DFT results

Task: estimate the r²SCAN+rVV10 result for the reaction S-S + HBr → S-Br + H-S of one molecule with one S-S bond in amorphous GeS2 (at one 2.06 Å bond picked as typical, with the attacked S bonded to 2 S, and the leaving S to 1 S and 1 Ge at an angle of 96° to the bond, in the product) (remark: a learned potential made the glass).
Answer: S–S distance between the attacked center and the leaving atom 3.02 Å, distance between the attacked S and the Br of the molecule 2.25 Å, distance between the Br of the molecule and the transferred H 5.85 Å and r(leaving S···transferred H) 1.35 Å

Q: What does PBEsol on r²SCAN geometries give for an extra Ir atom in borophosphosilicate glass with three B and two P to 14 Si (Fermi level at mid-gap) (remark: not checked against measurements; the glass is a bond-switching model)?
A: The equilibrium charge state is 0.00 e.

Task: estimate the DD-r²SCAN result for substitutional C on the Si site neighboring substitutional C on the Si site (CSi–CSi) in beta-trisilicon tetranitride (net spin moment: 0 μB for charge 0, 1 μB for charge -1, metastable defect configuration for charge -1) (remark: one charge is never the lowest (negative U); the pair isn't bound at some charges; such barriers missed their lab check, and real ones can be far lower).
Answer: classical barrier for hole capture at charge state -1 (configuration-coordinate diagram) 1.67 eV and Marcus activation energy for hole capture by the defect in charge state -1 2.44 eV

Q: What does LC-ωPBE-D3(BJ)/SMD//B3LYP-D4 give for the aqueous oxidation of the Si-Si bond of SiHF2-SiH3 (a cluster model of silicon) by H2SO5 (3 further explicit waters, etchant at 1 mol/L, its parts already together, multistep oxidation) (remark: this method missed its lab check)?
A: The Δ‡G at 25 °C (greatest increase from the reactants or any preceding local minimum) is 83.5 kJ/mol and the lg(k/s⁻¹) per bond from Eyring theory at 25 °C and c(preassociated etchant) = 1 mol/L is -1.8.

Q: What does HSE06 give for H at an interstitial site neighboring substitutional vanadium on the Si site in 4H-carborundum (most stable configuration of each charge state) (remark: not checked against measurements)?
A: The CTL (+1/0) referenced to the valence band edge, cell volume changed hydrostatically by -1.5% is 1.277 eV, the CTL (+1/0) referenced to the valence band edge, cell volume changed hydrostatically by +1.5% is 1.245 eV, the defect level E(+1/0) − Ev, (001) biaxial strain of -2% is 1.205 eV, the defect level E(+1/0) − Ev, (001) biaxial strain of +2% is 1.104 eV, the (+1/0) charge transition level above the VBM at -1% strain under uniaxial stress along [100], most favorable defect orientation is 1.202 eV and the (+1/0) charge transition level above the VBM at +1% strain under uniaxial stress along [100], most favorable defect orientation is 1.211 eV.

Q: What does BEEF-vdW on rev-vdW-DF2 geometries give for an ordered monolayer of the carboxylic acid C13H26O2 (R-COOH → RCOO* + H*, R = dodecyl, H* on a surface anion) on hexagonal La₂O₃, clean (0001) surface (2.99 molecules/nm², 2 per cell) (remark: this kind of calculation missed its lab check; such changes were mostly too negative; includes a rearrangement of the surface)?
A: The vacuum level shift ΔE_vac on coating, excluding band bending is -0.83 eV.

Q: What does ωB97M-V/C-PCM//B3LYP-D4 give for acid hydrolysis of the Si–N bond in the SiBN cluster model SiF₃-NHBH₂ by aqueous H₃O⁺ (microsolvated by 3 extra waters, 1 mol/L etchant, associative route) (remark: this method missed its lab check; probably too high, as the hydronium must stay beside the bond; ωB97M-V's Si-N barriers are far below those from measured etch rates)?
A: The Δ‡G at 25 °C (greatest increase from the reactants or any preceding local minimum) is 113.0 kJ/mol and the log10 of the pseudo-first-order Eyring rate constant per bond in s⁻¹ at 25 °C and 1 mol/L etchant is -7.0.

Task: estimate the r2SCAN result for an In atom (bonded to 5 O; to 4 O without the defect; 3.59 Å from the defect) at an O vacancy holding two H (charge +2; as one H on metal and a hydroxyl; the missing O was bonded to 1 In and 2 Ga; nearest metals Ga at 1.8 Å, Ga at 2.0 Å, In at 2.6 Å, In at 3.3 Å and In at 3.3 Å) in amorphous oxide of In and Ga in the atomic ratio 2:1 (remark: not checked against measurements; a learned potential made the glass; includes a lasting rearrangement of the glass; without the cell's charged background, about 0.2 eV higher per unit of positive charge; with the core hole its sign may differ).
Answer: In 1s binding energy shift without final-state effects, relative to the In average in the defect-free film 0.48 eV and initial-state In 1s core-level binding energy shift relative to the same atom in the defect-free structure 0.29 eV

Task: estimate the rev-vdW-DF2 result for atomic P on the TiN(100) surface (1.4 P atoms/nm², most stable site).
Answer: max. host atom displacement 0.16 Å and host-lattice strain energy 0.39 eV

Task: estimate the RPBE result for Sc diffusion along the coincidence interface of Ru(0001) with Ti-terminated TiN(111) (16:13 coincidence cell, rotation angle 13.9°, TiN strained by 0.3% and 0.3%) (remark: the same calculation in r2SCAN missed its lab check; an idealized interface).
Answer: Q = E_f + Em along [21̄1̄0] (E_f = 0 if no defect must form) 3.71 eV, Q = E_f + Em along [011̄0] (E_f = 0 if no defect must form) 3.71 eV, minimum activation energy over directions, referenced to bulk diffusion -0.75 eV and segregation-corrected activation energy difference, Qgb + E_seg − Q_bulk (easiest direction) -1.06 eV

Q: What does rev-vdW-DF2//r²SCAN+rVV10 give for the ligand transfer F* + HI → I* + HF, which hands I to a top Al atom (originally bonded to 2 O and 2 F) on non-crystalline Al₂O₃ with 7.2 F atoms per square nanometre (1.11 nm² supercell) (remark: r2SCAN+rVV10 missed its lab check on barriers; a lower path may exist; one patch of a glass that a learned potential made; the barrier may be largely the molecule's release from another site; the surface is metastable, as it has a lower form)?
A: The Ea from the adsorbed state is 0.83 eV, the saddle-point energy relative to the separated reactants is 0.31 eV, the ETS − E_products(ads) is 0.13 eV and the max_(i<j) (Ej − Ei) along the reaction path, including desorption is 0.90 eV.

Task: estimate the dielectric-dependent r²SCAN hybrid on r²SCAN geometries result for Mg interstitial at the 90° Shockley partial dislocation in Si (elemental silicon) [Fd3̄m, cubic] (Burgers vector 1/6⟨112⟩, line along ⟨110⟩, glide plane (111), core structure: glide set, with the single-period reconstruction, one defect per 15.4 Å of line) (remark: the same calculation in r2SCAN missed its lab check; the clean core has a lower form, which was corrected for).
Answer: dislocation binding energy with the Fermi level at the middle of the band gap, positive if attractive, defect charge +2 in the bulk and +1 at the dislocation core 0.85 eV

Task: estimate the r2SCAN result for a N vacancy neighboring substitutional C on the N site (VN–CN) in c-boron nitride (ground-state configuration along the migration path) (remark: not checked against measurements).
Answer: P_min (q = 0), lowest principal value of the elastic dipole tensor Pij (P > 0 for expansion) 0.4 eV, middle principal value of the elastic dipole tensor Pij at q = 0 (positive = expands the crystal) 1.5 eV and elastic dipole tensor, max. principal value (q = 0, > 0 for expansion) 4.7 eV

Task: estimate the r²SCAN ΔSCF on r²SCAN+rVV10 geometries result for a C atom (in C4F5; bonded to F and C, and to O of the surface) of reacted hexafluorobutadiene (split into F (on Ga) and C4F5 (on Ga and O)) on bare β-Ga₂O₃ (010) surface (surface concentration Γ = 0.73 nm⁻²) (remark: not checked against measurements; the surface is metastable, as it has a lower form; other products may be lower).
Answer: C 1s chemical shift in the initial-state approximation, referenced to carbon bonded to 2 F and one C in the free C₄F₆ molecule 0.73 eV

Task: estimate the ωB97M-V/SMD//B3LYP-D4 result for hydrolysis of the Ge–Si bond in the SiGe cluster model Ge(SiH₃)(OH)₂-SiH₃ by H2O in aqueous solution (microsolvated by 2 additional waters, in pure water, direct adduct-free channel, not the lowest channel located) (remark: this method missed its lab check; ωB97M-V's barriers for Ge and SiGe are far above those from measured etch rates).
Answer: Δ‡G at 25 °C (greatest increase from the reactants or any preceding local minimum) 164.5 kJ/mol

Q: What does r2SCAN give for substitutional Be on the Zr site (BeZr) in ordered PbZr₀.₅Ti₀.₅O₃ [R3m, rhombohedral]?
A: The shortest Be–O separation, defect charge -2 is 1.55 Å and the distance of the Be atom from the lattice site, charge -2 is 0.94 Å.

Task: estimate the optB88-vdW//rev-vdW-DF2 result for Ru(Me-amd)2(CO)2 adsorbed on Al-terminated RuAl(100) precovered with 4.3 C2H5 per nm² (1.61 nm² cell, Me-amd: N,N'-dimethylacetamidinate) (remark: the same calculation in rev-vdW-DF2 missed its lab check on clean surfaces; it binds differently on the clean surface).
Answer: shift in adsorption energy vs. the clean surface (positive if weaker) 1.15 eV

Q: What does RPBE//r²SCAN+rVV10 give for the reaction SiH2Cl2(g) → SiHCl2* + H* (dissociative adsorption; SiHCl2 goes to the Sn atom and H to the Ge atom) at the two atoms of one dimer (bare Ge and bare Sn) on otherwise hydrogen-covered germanium (001)-(2×1) surface (2.56 nm² supercell) (remark: not checked against measurements; one fragment hasn't reached its own site; other bonds change too; the product isn't quite the equation's)?
A: The reaction energy from separated reactants to product is 0.41 eV.

Q: What does HSE06 on r²SCAN geometries give for an O atom (bonded to 3 Ga; 3.59 Å from the defect) at an O vacancy holding one H (charge -1; as H on metal; the missing O was bonded to 3 Ga; nearest metals Ga at 1.5 Å, Ga at 1.5 Å, Ga at 1.8 Å, Ga at 3.3 Å and Ga at 3.5 Å) in amorphous oxide of Ga and Zn in the atomic ratio 5:1 (remark: such values missed their lab check; a learned potential made the glass; metals trap two of the electrons)?
A: The ¹⁷O quadrupole coupling constant (C_Q) is 4.78 MHz.

Q: What does LAK on r²SCAN geometries give for an O atom (bonded to 1 In and 2 Zn; to 1 In and 3 Zn without the defect; 2.73 Å from the defect) at an O vacancy (charge +2; the missing O was bonded to 1 Ga and 3 Zn; nearest metals Zn at 2.2 Å, Ga at 2.3 Å, Zn at 2.5 Å, Zn at 2.6 Å and Ga at 3.1 Å) in amorphous InGaZnO_x (In/Ga/Zn molar ratio 1/3/6) (remark: such values missed their lab check; a learned potential made the glass; includes a lasting rearrangement of the glass)?
A: The ¹⁷O quadrupole coupling constant (C_Q) is 4.04 MHz.

Task: estimate the PBEsol on rescaled r²SCAN geometries result for one O atom captured by the Mo monovacancy in MoSi₂ (moly disilicide) [I4/mmm, tetragonal] (O in 3-fold Si coordination) (remark: not checked against measurements).
Answer: ZPE-uncorrected E_bind(O_i–vacancy) with attraction taken as positive 3.11 eV and energy released when the vacancy captures an interstitial O atom (positive if exothermic, with r²SCAN zero-point correction) 3.12 eV

Task: estimate the RPBE//rev-vdW-DF2 result for the reaction Hf(CH3OH)(MeCp)2(NH2)* → Hf(MeCp)2(NH2)* + CH3OH* on Hf/N-terminated HfN(100).
Answer: forward activation barrier from the adsorbed reactant 0.47 eV

Q: What does LAK on r²SCAN geometries give for an H atom (neighbours In at 1.73 Å (which has 5 O); nearest O at 2.55 and 2.68 Å) at an O vacancy holding two H (charge 0; as two H on metals; the missing O was bonded to 2 In and 2 Zn; nearest metals Zn at 1.8 Å, In at 2.2 Å, In at 2.4 Å, Zn at 2.6 Å and Ga at 3.3 Å) in amorphous InGaZnO_x (In/Ga/Zn molar ratio 1/1/2) (remark: such values missed their lab check, which had only other elements; a learned potential made the glass)?
A: The ²H quadrupolar coupling constant (C_Q) is 0.061 MHz and the ηQ is 0.04.

Task: estimate the DD-RSH-CAM result for substitutional Rh on the Ge site (RhGe) in ordered GeSe₀.₇₅S₀.₂₅ [P1̄, triclinic] (at the 2i position of the ordered alloy, a site surrounded by 1 S and 2 Se atoms at 2.53 Å on average).
Answer: q_max (stable charge states) 1 e

Task: estimate the ωB97M-V/C-PCM//B3LYP-D4 with no outer waters result for the reaction [VO(H₂O)₅]²⁺ + C₂H₆O₇P₂²⁻ ⇌ [VO(C₂H₆O₇P₂)(H₂O)₃] + 2 H₂O in aqueous solution (ligand, in any protonation state: 1-hydroxyethane-1,1-diphosphonate) (remark: the same calculation in ωB97M-V/SMD missed its lab check).
Answer: lg K for complex formation at 25 °C 28.4

Q: What does harmonic transition-state theory on optB88-vdW//rev-vdW-DF2 give for the reaction N2H4* → 2 NH2* on Ru(0001) precovered with 1.3 hfac per nm² (1.59 nm² cell, hfac: hexafluoroacetylacetonate) (remark: the same calculation in rev-vdW-DF2 missed its lab check on clean surfaces' barriers)?
A: The 200 °C forward rate constant, log10(k/s⁻¹) is 8.7, the 300 °C forward rate constant, log10(k/s⁻¹) is 9.6, the 400 °C forward rate constant, log10(k/s⁻¹) is 10.2 and the log10(k_rev/s⁻¹) at 300 °C, per site at unit coverages is -0.7.

Task: estimate the PBEsol (partly with r²SCAN force constants) + T-matrix and Boltzmann transport result for Cl at an interstitial site (Clᵢ) in GaAs (gallium monoarsenide) (charge +1, defect conc. 1E20 cm-3, w/o free-carrier scattering) (remark: the same calculation in r2SCAN missed its lab check on dopants that give free carriers; the defect's scattering is probably a little low; from a small supercell, whose images affect the defect strongly; rough, as an atom is too loosely held to be harmonic).
Answer: thermal conductivity (lattice part, 200 K) 26.8 W m-1 K-1, thermal conductivity (lattice part, 400 K) 15.3 W m-1 K-1 and thermal conductivity (lattice part, 600 K) 10.8 W m-1 K-1

Task: estimate the r²SCAN+rVV10 result for the etch step *Ta + *Cl → TaCl(g) (the Ta is an adatom, and takes Cl from the terrace) on Ta(110) with 0.8×10¹⁴ Cl/cm² on its terrace (1.23 nm² supercell) (remark: not checked against measurements; the open-shell product is less sure).
Answer: ΔE_rxn including desorption of the products 7.18 eV, E_des(product) 6.57 eV and energy cost of releasing the gaseous product from its lowest adsorbed form found 6.70 eV

Task: estimate the r2SCAN result for an In atom (bonded to 6 O at 2.13 to 2.36 Å) in amorphous InGaZnO_x (In/Ga/Zn molar ratio 10/1/1) (melt-quench model no. 5, without defects) (remark: such values missed their lab check, which had only other elements; a learned potential made the glass).
Answer: ¹¹⁵In nuclear quadrupole coupling constant (C_Q) -135 MHz and ηQ 0.36

Q: What does transition-state theory on r²SCAN+rVV10 give for the reaction Si-O + H2 → Si-H + H-O of one molecule with one Si-O bond in non-crystalline SiOₓ of composition x = 1.75 (Si₄₀O₇₀ cell) (one site picked for a low-lying product, d(Si–O) = 1.63 Å, ∠Si–O–Si = 139°, attacked Si bound to 4 O, leaving O to 2 Si) (remark: not checked against measurements; the glass is a bond-switching model; may be several orders of magnitude too high; no tunnelling or back reaction)?
A: The log₁₀ k (k in s⁻¹, from the reactant complex, 25 °C) is -30.5 and the log₁₀ of the pseudo-first-order rate constant per bond in s⁻¹, in equilibrium with gas at 1 bar and 25 °C is -33.0.

Q: What does TASK give for an O vacancy with added S near the interface of HfO2/SiO2 on Si0.75Ge0.25(001) strained to Si (0.1 Å deep in amorphous SiO₂, taking interface 1, its contact with the top (001) face of Si₀.₇₅Ge₀.₂₅, as the origin) (remark: one site in one model; one charge is only metastable; the defect moves or rebonds away from this site; includes a wider rearrangement of the stack; the same calculation in HSE06 missed its lab check)?
A: The trap energy ET − EV for the +2/+1 transition, with respect to the Si₀.₇₅Ge₀.₂₅ valence band is -0.42 eV, the trap energy ET − EV for the +2/0 transition, with respect to the Si₀.₇₅Ge₀.₂₅ valence band is -2.03 eV and the trap energy ET − EV for the +1/0 transition, with respect to the Si₀.₇₅Ge₀.₂₅ valence band is -3.63 eV.

Task: estimate the RPBE on r²SCAN geometries result for Li migration by the interstitial mechanism in Nb [Im-3m] (remark: not checked against measurements; too small to resolve in some methods; activation energies built on it missed their lab check).
Answer: migration barrier in all three dimensions 0.01 eV